DFT results

## AlIr2Sr2Si in P4mm, No. 99
DFT (r2SCAN) results
average interband ε₂ between 800 and 2500 nm: 18

## Rh5TiZr2 in Pbam, No. 55
DFT (r2SCAN) results
average interband ε₂ between 800 and 2500 nm: 42

## Al2InPd8 in C2/m, No. 12
DFT (r2SCAN) results
average interband ε₂ between 800 and 2500 nm: 31

## ScCoGa2 in Pnma
DFT (r2SCAN) results
average interband ε₂ between 800 and 2500 nm: 30

## Y4AuBiSe2 in P2/m
r2SCAN+rVV10 results
average interband ε₂ between 800 and 2500 nm: 21

## GaNiBa in P21/c, No. 14
DFT (r2SCAN) results
average interband ε₂ between 800 and 2500 nm: 27

## Ta3Fe2 in P4/mmm
DFT (r2SCAN) results
average interband ε₂ between 800 and 2500 nm: 46

## Al2GaCa2 in C2/m, No. 12
DFT (r2SCAN) results
average interband ε₂ between 800 and 2500 nm: 25

## Bi2ZrBa in R-3m, No. 166
r2SCAN+rVV10 results
average interband ε₂ between 800 and 2500 nm: 19

## NiYSi3 in Cmmm, No. 65
DFT (r2SCAN) results
average interband ε₂ between 800 and 2500 nm: 22

## Al7Pd2Sc3 in R-3m, No. 166
DFT (r2SCAN) results
average interband ε₂ between 800 and 2500 nm: 27

## Pd2Ni7La3 in R-3m, No. 166
DFT (r2SCAN) results
average interband ε₂ between 800 and 2500 nm: 43

## Ir5Ti3 in Cmmm, No. 65
DFT (r2SCAN) results
average interband ε₂ between 800 and 2500 nm: 34

## Zr2O in P-31m
DFT (r2SCAN) results
average interband ε₂ between 800 and 2500 nm: 27

## Ta4GeB3 in P63/mmc, No. 194
DFT (r2SCAN) results
average interband ε₂ between 800 and 2500 nm: 31

## Ir4Ni in R-3m, No. 166
DFT (r2SCAN) results
average interband ε₂ between 800 and 2500 nm: 75

## HfVPd6 in P4/mmm
DFT (r2SCAN) results
average interband ε₂ between 800 and 2500 nm: 20

## RuMgLa2 in Cmcm, No. 63
r2SCAN+rVV10 results
average interband ε₂ between 800 and 2500 nm: 33

## SnGaTi4C2 in P-6m2, No. 187
DFT (r2SCAN) results
average interband ε₂ between 800 and 2500 nm: 29

## GaPt4Si in P4/mmm, No. 123
DFT (r2SCAN) results
average interband ε₂ between 800 and 2500 nm: 29

## Rh2Ca3P3 in Cmcm, No. 63
DFT (r2SCAN) results
average interband ε₂ between 800 and 2500 nm: 20

## Re3Nb2Hf in P4/mmm, No. 123
DFT (r2SCAN) results
average interband ε₂ between 800 and 2500 nm: 22

## Sn3Zn5Sr2 in P4mm, No. 99
DFT (r2SCAN) results
average interband ε₂ between 800 and 2500 nm: 23

## Ti4C3P in P63/mmc
DFT (r2SCAN) results
average interband ε₂ between 800 and 2500 nm: 29